Compound & Space group & Case & Method & Remark & Result \\
\hline
CH2NH_ads → CH2N_ads + H_ads on silicon-terminated CoSi2(111) & - & - & harmonic transition-state theory on rev-vdW-DF2 & this method missed its lab check on barriers & log₁₀ of the forward rate constant kf (s⁻¹) at 200 °C 0.5; log₁₀ of the forward rate constant kf (s⁻¹) at 300 °C 2.8; log₁₀ of the forward rate constant kf (s⁻¹) at 400 °C 4.4; log10 of the backward rate constant in site⁻¹ s⁻¹ at 300 °C and unit coverages 2.3; log10 of the reaction probability per gas-surface collision at 300 °C -1.6 \\
amorphous Al2O3 with 7.2 OH per nm² & - & reaction O-H* + WCl5 → O-WCl4* + HCl at a full inhibitor layer of (dimethylamino)trimethylsilane (bound by SiMe3(NMe2) + H* → SiC3H9* + C2H7N; 2.7 per nm²), less one molecule per cell,, 1.11 nm² cell & optB88-vdW//r²SCAN+rVV10 & not checked against measurements; one patch of a glass that a learned potential made; the slab has a lower form & reaction energy from the separated reactants to the adsorbed products -2.11 eV; ΔE_rxn (separated reactants → separated products) -1.59 eV \\
amorphous SiO2 functionalized with 4.1 Si-CH3 groups per square nanometer & - & reaction Hf(MeCp)2Me(OMe) → Hf(MeCp)2(OMe)* + Me* (opening one of the surface's Si-O bonds; Hf(MeCp)2Me(OMe) = methoxo(methyl)bis(methylcyclopentadienyl)hafnium), surface cell area 1.45 nm² & HSE06-D3(BJ)//r²SCAN+rVV10 & not checked against measurements; may include the release of crowding strain; one patch of a glass that a learned potential made; the slab may have a lower form & ΔE_rxn (separated reactants → adsorbed products, surface annealed) -1.08 eV \\
(0001)-oriented wurtzite AlN between shorted (111)-oriented platinum electrodes & - & film thickness 12 cation planes, face-centered cubic platinum strained in-plane to match the film, atomically sharp interfaces, single-domain state & r²SCAN+rVV10 & not checked against measurements; an electrode reconstructed & Ez in the film (+z along the out-of-plane polarization) -0.2 MV/cm \\
AlClI3_ads → AlClI2_ads + I_ads on aluminum-terminated Al3Ti(110) & - & - & optB88-vdW//rev-vdW-DF2 & this method puts whole depositions too far uphill; a bond is so stretched that an adsorbate may be little more than its pieces & energy change of the surface reaction, each species adsorbed on its own -0.74 eV \\
gaseous NbO2 & - & name: niobium dioxide & ωB97M-V//ωB97X-D3(BJ) & - & adiabatic IE 7.75 eV \\
(111) surface of silicon with one H atop every top-layer Si atom & - & etch step (*Si)SiH3 + HF(g) → *SiH + SiH3F(g) (HF breaking the last Si-Si back bond), 1.15 nm² supercell & transition-state theory on r²SCAN+rVV10 & this method missed its lab check on barriers & base-10 logarithm of the forward rate per unoccupied site in s⁻¹, from the gas at 1 Torr, 25 °C -17.9; base-10 logarithm of the forward rate per unoccupied site in s⁻¹, from the gas at 1 Torr, 250 °C -9.1; base-10 logarithm of the forward rate per unoccupied site in s⁻¹, from the gas at 1 Torr, 600 °C -4.3; common logarithm of the elementary-step rate constant in s⁻¹ at 25 °C, referenced to the adsorbed state -11.3 \\
bare Ru(0001) surface & - & ordered monolayer of the sulfonic acid C18H38O3S (R-SO3H → RSO3* + ½ H2, R = octadecyl), coverage 3.17 molecules nm⁻², 1 per surface cell & optB88-vdW on rev-vdW-DF2 geometries & not checked against measurements; noisy by about 0.05 eV & Φ_bare 5.32 eV \\
aqueous cleavage of the Si-O bond of Si(CH2Cl)(OH)2-OSiH3 (a cluster model of a low-k film or a silane's monolayer) by F⁻ & - & explicit solvation by 3 further H2O, 1 mol dm⁻³ etchant, by an associative mechanism & ωB97M-V/SMD//B3LYP-D4 & this method missed its lab check; the change with temperature is unreliable & effective activation Gibbs energy at 80 °C (maximum rise above the lowest preceding minimum, reactants included) 74.3 kJ mol⁻¹; log10 of the Eyring rate constant per bond (s⁻¹) at 80 °C and 1 M etchant 1.9 \\
(110) surface of molybdenum with a 2×1 superstructure of oxygen in threefold hollows at half-monolayer coverage & - & C atom (in C3H7Cl2Si; bonded to 2 H, C and Si) of reacted Si(nPr)Cl3 (split into C3H7Cl2Si (on O) and Cl (on Mo)), adsorbate coverage of 0.89 per nm² & r²SCAN on r²SCAN+rVV10 geometries & other products may be lower & Bader charge on C in the ground state -0.76 e; net Bader charge of the core-ionized carbon atom, core-hole charge included -1.42 e; extra electrons in the adsorbate's Bader volumes with the core hole relative to the ground state (overestimate of charge transfer) 0.31 \\
intermetallic ScNi & Pm-3m & after r2SCAN structural relaxation & PBEsol + Boltzmann transport with a constant mean free path & the same calculation in r2SCAN missed its lab check & low-field Hall coefficient R0 at T = 295 K -0.500 ×10⁻¹⁰ m³/C \\
Ti(CH3CH(CH3)O)(NH2)(ad) + H(ad) → Ti(NH2)(ad) + CH3CH(CH3)OH(ad) (TiN(100) slab, N/Ti termination) & - & - & RPBE//rev-vdW-DF2 & - & activation energy relative to the separately adsorbed reactants 2.17 eV \\
amorphous AlF3 & - & reaction Al* + 3 F* + 3 HBr(g) → Al vacancy + AlBr3(g) + 3 HF(g) at a top Al atom (originally bonded to 5 F), 1.39 nm² cell & RPBE//r²SCAN+rVV10 & r2SCAN+rVV10 missed its lab check on which materials etch; one site of one small amorphous model & overall reaction energy, normalized per atom removed 3.02 eV \\
H loss from cyclo[CH2CH2CH2CH2CH2CH2CH2CH2]* to the surface, giving cyclo[CH2CH2CH2CH2CH2CH2CH2CH]* + H*, on Ir(111) & - & - & RPBE//rev-vdW-DF2 & the reactant is unbound in this method, so this means little & activation barrier relative to the adsorbed reactant 0.89 eV \\
regular Zn-O bonding site near the all-amorphous interface of HfO2 on InGaZnO4 & - & 0.4 Å into the amorphous HfO2 from interface 1, total charge 0, reaction: among the atoms of Zn-O + HF, a step that breaks Ga-O, Ga-O, Zn-O, Zn-O, O-H, Hf-O and Hf-O and forms Zn-O, O-H and Hf-O & r²SCAN + transition-state theory with a kT/h prefactor & one path at one site in one model; a more direct path may be much lower; more than one step, with one saddle converged; not checked against measurements & log10 of the ZPE-corrected forward rate constant in s⁻¹ at 125 °C -10.2; log10 of the ZPE-corrected forward rate constant in s⁻¹ at 400 °C -0.5; base-10 logarithm of the reverse rate constant (s⁻¹) including zero-point energy at 125 °C -12.2; base-10 logarithm of the reverse rate constant (s⁻¹) including zero-point energy at 400 °C -1.7 \\
bond scission of adsorbed AlH2 that gives AlH* and H* on platinum (111) & - & - & optB88-vdW//rev-vdW-DF2 & this method puts whole depositions too far uphill; a bond is so stretched that an adsorbate may be little more than its pieces & energy change of the surface reaction, each species adsorbed on its own -0.55 eV \\
gas-phase reaction Lu(OMe)3 → LuH(OMe)2 + HCHO & - & - & transition-state theory on PBE0-D3(BJ) & not checked against measurements; the saddle lies below the separated products & log10[k∞(200 °C)/s⁻¹] -10.9; log10[k∞(300 °C)/s⁻¹] -5.8; log10[k∞(400 °C)/s⁻¹] -2.3 \\
substrate-free HfO2 film 5 cation layers thick, cut parallel to the (011) plane of the non-polar Pbcn crystal & - & indexed with a = 4.9 Å, b = 5.7 Å, c = 5.2 Å, no adsorbates & PBEsol on r²SCAN+rVV10 geometries & not checked against measurements & E(parent bulk) − E(monoclinic P21/c bulk) 133.1 meV per cation \\
bond scission of adsorbed WOF3 that gives WF3* and O* on tungsten (110) & - & - & rev-vdW-DF2 & this method puts whole depositions too far uphill & energy change of the surface reaction, each species adsorbed on its own -0.46 eV \\
monoclinic ZrO2 & P21/c & interstitial N, charge 0, spin 1/2, about C1 symmetry, nucleus: N with 1 O at 1.38 Å and 3 Zr at 2.20 to 2.74 Å, part of the defect and with the most spin & HSE & this charge is never the stable one & Np↑ − Np↓ in the atom's PAW sphere 0.477 electrons \\
a-InGaZnO4 at a low density of 5.53 g/cm³ & - & O atom (bonded to 1 In, 2 Ga and 1 Zn; 3.19 Å from the defect) at an O vacancy holding one H (charge -1; as H on metal; the missing O was bonded to 1 Ga and 3 Zn; nearest metals Zn at 2.0 Å, Ga at 2.2 Å, Zn at 2.5 Å, Zn at 2.5 Å and Zn at 2.7 Å) & HSE06 on r²SCAN geometries & such values missed their lab check; a learned potential made the glass; it may ionize in a larger cell; metals trap two of the electrons, and in HSE06 such forms are almost never as stable as charge +1 & ¹⁷O NMR quadrupolar coupling parameter C_Q -2.17 MHz \\
hydroxylated wz-ZnO(0001) (5.6 μ-OH nm⁻²) & - & O atom (in HOZn; bonded to H and Zn, and to Zn of the surface; accepting an H bond from O) of the adsorbed product of the step O-ZnEt* + H2O → O-Zn(OH)* + C2H6 (earlier: ZnEt2 binds at O-H and loses Et as C2H6), adsorbate coverage of 0.92 per nm² & r²SCAN+rVV10 & the slab has an unscreened polarization field; the product may have lower forms & bond length d(O-H) 0.97 Å; bond length d(O-Zn) 1.95 Å; adsorbate–surface O–Zn bond length 2.04 Å; accepted H-bond length (H···acceptor, O donor) 2.17 Å; z coordinate relative to the highest non-hydrogen atom of the slab without adsorbate 0.7 Å \\
TeBr(NH2)(g) dissociating to TeBr(g) and NH2(g) & - & - & r²SCAN-D4//ωB97X-D3(BJ) & not checked against measurements & bond dissociation energy at 0 K 2.17 eV \\
amorphous 1:2:1 indium-gallium-zinc oxide & - & Ga atom (neighbours O at 1.80, 1.85 and 1.86 Å; nearest metal Zn at 2.81 Å; 1.59 Å from the defect) with the most spin in its sphere at an O vacancy holding one H (charge 0; as H on metal; the missing O was bonded to 2 Ga and 1 Zn; nearest metals Ga at 1.6 Å, Zn at 2.1 Å, Ga at 2.3 Å, Ga at 3.1 Å and Zn at 3.1 Å) & HSE06 on r²SCAN geometries & a learned potential made the glass; this form is never the stable one in HSE06 & integrated s spin density within the atom's PAW sphere 0.080 electrons; np↑ − np↓ within the atomic PAW sphere 0.112 electrons; d-projected spin population within the atomic PAW sphere 0.013 electrons \\